Calculated properties

Crystal & Space group & Case & Functional & Only stable charge state q [e] \\
\hline
Al$_{7}$GaN$_{8}$ & Cm & scandium at the aluminum position, an ordered alloy, on the 2a site with 4 N neighbours at a mean 1.90 Å & HSE06 & 0.00 \\